DFT results

[rVV10] WTe2 in P-6m2, two-dimensional crystal, 2-layer slab: electron affinity (EA) = 3.82 eV
[HSE06] Hg5S2Te3 in I-4m2, (100) surface, 4.4 Å film (remark: doubtful: the cells may differ in a second way, such as a distortion that only some of them made, so their differences needn't come from the stated change): electron affinity (EA) = 3.90 eV